Compound, Case, Method, Ground-state Bader charge of Na [e]
periclase (MgO), "sodium on the magnesium site paired with a hydrogen interstitial defect, charge 0, atom: Na with 1 H at 1.79 Å and 6 O at 2.09 to 2.35 Å, part of the defect", r2SCAN, 0.81